{"compound": "amorphous In-Zn oxide (In:Zn = 1:3)", "system": "Zn atom (bonded to 4 O; 3.10 Å from the defect) at an O vacancy holding two H (charge +2; as one H on metal and a hydroxyl; the missing O was bonded to 2 In and 2 Zn; nearest metals Zn at 1.8 Å, Zn at 2.3 Å, In at 2.5 Å, In at 2.6 Å and Zn at 2.8 Å)", "method": "HSE06 on r²SCAN geometries", "remark": "such values missed their lab check; a learned potential made the glass", "quadrupole coupling C_Q of ⁶⁷Zn [MHz]": 17.3}
{"compound": "a-InGaZnO4 (low density, 5.53 g/cc)", "system": "Zn atom (bonded to 4 O; to 6 O without the defect; 3.52 Å from the defect) at an O vacancy holding one H (charge -1; as H on metal; the missing O was bonded to 2 In and 1 Ga; nearest metals Ga at 2.0 Å, In at 2.6 Å, In at 2.9 Å, Ga at 2.9 Å and Zn at 3.3 Å)", "method": "LAK on r²SCAN geometries", "remark": "such values missed their lab check; a learned potential made the glass; metals trap two of the electrons, and in HSE06 such forms are almost never as stable as charge +1", "quadrupole coupling C_Q of ⁶⁷Zn [MHz]": 29.1}
{"compound": "amorphous In-Ga-Zn-O (In:Ga:Zn = 4:2:3)", "system": "Zn atom (bonded to 4 O; 2.64 Å from the defect) at an O vacancy holding one H (charge +1; as H on metal; the missing O was bonded to 3 In; nearest metals In at 2.0 Å, In at 2.5 Å, Zn at 2.8 Å, In at 2.9 Å and In at 3.3 Å)", "method": "r²SCAN", "remark": "such values missed their lab check; a learned potential made the glass", "quadrupole coupling C_Q of ⁶⁷Zn [MHz]": 29.8, "field-gradient asymmetry η": 0.31}
{"compound": "amorphous In-Ga-Zn-O (In:Ga:Zn = 1:3:6)", "system": "Zn atom (bonded to 5 O; 3.89 Å from the defect) at interstitial H (charge -1; as H on metal; nearest metals Zn at 1.7 Å, Zn at 1.7 Å, Zn at 2.9 Å, Ga at 3.0 Å and Zn at 3.3 Å)", "method": "LAK on r²SCAN geometries", "remark": "such values missed their lab check; a learned potential made the glass; usually not the lowest form at this charge; includes a lasting rearrangement of the glass", "quadrupole coupling C_Q of ⁶⁷Zn [MHz]": 8.2}
{"compound": "amorphous In-Ga-Zn-O (In:Ga:Zn = 2:1:2)", "system": "Zn atom (bonded to 4 O; 2.83 Å from the defect) at interstitial H (charge -1; as H on metal; nearest metals Zn at 1.6 Å, In at 2.0 Å, Zn at 2.8 Å, Zn at 3.5 Å and Zn at 3.6 Å)", "method": "r²SCAN", "remark": "such values missed their lab check; a learned potential made the glass; usually not the lowest form at this charge", "quadrupole coupling C_Q of ⁶⁷Zn [MHz]": 37.6, "field-gradient asymmetry η": 0.06}
{"compound": "amorphous indium-zinc oxide (1:2 In:Zn)", "system": "Zn atom (bonded to 3 O; 2.83 Å from the defect) at interstitial H (charge -1; as H on metal; nearest metals Zn at 1.6 Å, In at 1.9 Å, Zn at 2.7 Å, Zn at 2.8 Å and Zn at 2.8 Å)", "method": "LAK on r²SCAN geometries", "remark": "such values missed their lab check; a learned potential made the glass; the structure isn't a minimum in HSE06; usually not the lowest form at this charge", "quadrupole coupling C_Q of ⁶⁷Zn [MHz]": 48.4}
{"compound": "amorphous In-Ga-Zn-O (In:Ga:Zn = 1:4:1)", "system": "Zn atom (bonded to 4 O at 1.99 to 2.07 Å), defect-free, quenched sample 1", "method": "LAK on r²SCAN geometries", "remark": "such values missed their lab check; a learned potential made the glass", "quadrupole coupling C_Q of ⁶⁷Zn [MHz]": -20.2}
{"compound": "amorphous In-Ga-Zn oxide (In:Ga:Zn = 5:1:6)", "system": "Zn atom (bonded to 4 O; to 5 O without the defect; 2.61 Å from the defect) at an O vacancy (charge 0; the missing O was bonded to 2 In and 2 Zn; nearest metals In at 1.4 Å, Zn at 2.2 Å, Zn at 2.6 Å, Zn at 2.6 Å and In at 2.7 Å)", "method": "HSE06 on r²SCAN geometries", "remark": "such values missed their lab check; a learned potential made the glass", "quadrupole coupling C_Q of ⁶⁷Zn [MHz]": 35.9}